Simulation summary

Within DFT-r2SCAN, In2IrHf6 (#189) is found to have an electrons per atom (filled shells, In 5p) of 2.5 and a band centre from the Fermi level (filled shells, In 5p) of -2.41 eV.
Pa2CePbO8 (#119) was studied in r2SCAN shifted to the HSE06 gap, where its refractive index at 589 nm (across c) equals 2.50 and its refractive index at 589 nm (along c) equals 2.44.
Within DFT-r2SCAN, CsScH2P2O8 (#14) is found to have an electron density of states mass of 16 m_e, an effective density of conduction states at 300 K of 1.6e+21 per cm³, a distance to the next conduction band of 0.00 eV, a hole mass of 7.1 m_e, a hole density of states mass of 5.6 m_e and an effective density of valence states at 300 K of 3.3e+20 per cm³.
Within r2SCAN+rVV10, Al2SrSiS6 (#15) is found to have a bulk over shear modulus of 2.83, a longitudinal sound speed of 4.35 km/s, a transverse sound speed of 2.13 km/s, a mean sound speed of 2.39 km/s, a Debye temperature of 245 K and a minimum lattice thermal conductivity of 0.57 W/(m K).